ordered In0.75Ga0.25Sb0.5As0.5 [P3m1]; PBEsol; elastic stiffness constant C44: 18.94 GPa; Poisson's ratio (Hill): 0.302; empirical Vickers hardness estimate: 3.359 GPa; speed of sound (longitudinal, polycrystalline): 3.746 km s⁻¹; transverse wave speed c_T in a polycrystalline solid: 1.994 km s⁻¹; Debye characteristic temperature from elastic data: 213.5 K
ordered In0.5Ga0.5Se [R3m]; rVV10; elastic stiffness constant C44: 9.41 GPa; Poisson's ratio (Hill): 0.277
GeZn2 [Fm-3m]; HSE06; elastic stiffness constant C44: 33.72 GPa; Poisson's ratio (Hill): 0.328; speed of sound (longitudinal, polycrystalline): 4.074 km s⁻¹; transverse wave speed c_T in a polycrystalline solid: 2.062 km s⁻¹; Debye characteristic temperature from elastic data: 261.5 K
ordered Cd0.5Zn1.5SnO4 [R-3m]; PET-OMAD-S (machine-learned potential); elastic stiffness constant C44: 40.43 GPa; Poisson's ratio (Hill): 0.372; speed of sound (longitudinal, polycrystalline): 5.622 km s⁻¹; transverse wave speed c_T in a polycrystalline solid: 2.536 km s⁻¹; Debye characteristic temperature from elastic data: 370.9 K
Al3O6Sc [R-3]; MACE-MPA-0 (machine-learned potential); elastic stiffness constant C44: 106.1 GPa; Poisson's ratio (Hill): 0.322; speed of sound (longitudinal, polycrystalline): 8.818 km s⁻¹; transverse wave speed c_T in a polycrystalline solid: 4.515 km s⁻¹; Debye characteristic temperature from elastic data: 701.0 K
GeNiTi [P-62m]; PET-OMat-S (machine-learned potential); elastic stiffness constant C44: 96.99 GPa; ω_max(Γ) of the simulation cell: 300.1 cm^-1; Poisson's ratio (Hill): 0.300; speed of sound (longitudinal, polycrystalline): 5.900 km s⁻¹; transverse wave speed c_T in a polycrystalline solid: 3.152 km s⁻¹; Debye characteristic temperature from elastic data: 435.2 K
CaMoO4 [I41/amd]; PBEsol; elastic stiffness constant C44: 23.49 GPa; ω_max(Γ) of the simulation cell: 926.0 cm^-1; Poisson's ratio (Hill): 0.342; speed of sound (longitudinal, polycrystalline): 5.529 km s⁻¹; transverse wave speed c_T in a polycrystalline solid: 2.713 km s⁻¹; Debye characteristic temperature from elastic data: 369.7 K [measured: CaMoO4 (I41/a): Poisson's ratio 0.291 (293 K, Hill average from single-crystal elastic constants), longitudinal speed of sound 5.634 km/s (293 K, Hill average from single-crystal elastic constants), transverse speed of sound 3.06 km/s (293 K, Hill average from single-crystal elastic constants), Debye temperature 432.8 K (298 K, from elastic constants, Hill average from single-crystal elastic constants, ultrasonic pulse)]
AsIn4NP2 [P-4m2]; PET-OMat-S (machine-learned potential); elastic stiffness constant C44: 41.31 GPa; Poisson's ratio (Hill): 0.286; empirical Vickers hardness estimate: 4.858 GPa; speed of sound (longitudinal, polycrystalline): 4.519 km s⁻¹; transverse wave speed c_T in a polycrystalline solid: 2.475 km s⁻¹; Debye characteristic temperature from elastic data: 284.4 K
Ga5AlSb6 [P31m]; PET-OMat-S+D3(BJ) (machine-learned potential); elastic stiffness constant C44: 23.79 GPa; Poisson's ratio (Hill): 0.265; empirical Vickers hardness estimate: 4.220 GPa; speed of sound (longitudinal, polycrystalline): 4.062 km s⁻¹; transverse wave speed c_T in a polycrystalline solid: 2.297 km s⁻¹; Debye characteristic temperature from elastic data: 247.8 K
Ba2MgPd [R3m]; MACE-MPA-0 (machine-learned potential); elastic stiffness constant C44: 5.03 GPa; Poisson's ratio (Hill): 0.341; speed of sound (longitudinal, polycrystalline): 2.216 km s⁻¹; transverse wave speed c_T in a polycrystalline solid: 1.090 km s⁻¹; Debye characteristic temperature from elastic data: 105.5 K
RuPd3 [Pm-3m]; LDA; elastic stiffness constant C44: 141.8 GPa; Poisson's ratio (Hill): 0.324; speed of sound (longitudinal, polycrystalline): 5.631 km s⁻¹; transverse wave speed c_T in a polycrystalline solid: 2.876 km s⁻¹; Debye characteristic temperature from elastic data: 399.1 K
ordered NbW0.5Mo0.5C2 [P3m1]; PET-OMat-S (machine-learned potential); elastic stiffness constant C44: 131.5 GPa; Poisson's ratio (Hill): 0.273; speed of sound (longitudinal, polycrystalline): 7.446 km s⁻¹; transverse wave speed c_T in a polycrystalline solid: 4.163 km s⁻¹; Debye characteristic temperature from elastic data: 618.6 K
BaCaAu2P2 [P-3m1]; PET-OMAD-S (machine-learned potential); elastic stiffness constant C44: 33.16 GPa; Poisson's ratio (Hill): 0.261; speed of sound (longitudinal, polycrystalline): 3.926 km s⁻¹; transverse wave speed c_T in a polycrystalline solid: 2.232 km s⁻¹; Debye characteristic temperature from elastic data: 262.0 K
P2ScTi [R-3m]; MACE-MPA-0 (machine-learned potential); elastic stiffness constant C44: 123.5 GPa; Poisson's ratio (Hill): 0.193; speed of sound (longitudinal, polycrystalline): 8.039 km s⁻¹; transverse wave speed c_T in a polycrystalline solid: 4.960 km s⁻¹; Debye characteristic temperature from elastic data: 637.3 K
GaNi2Zn [P6_3/mmc]; MACE-MPA-0 (machine-learned potential); elastic stiffness constant C44: 30.29 GPa; Poisson's ratio (Hill): 0.337; speed of sound (longitudinal, polycrystalline): 4.827 km s⁻¹; transverse wave speed c_T in a polycrystalline solid: 2.396 km s⁻¹; Debye characteristic temperature from elastic data: 338.3 K
Ga2NSc4 [I4/mmm]; PET-MAD-S 1.6 (machine-learned potential); elastic stiffness constant C44: 37.71 GPa; Poisson's ratio (Hill): 0.245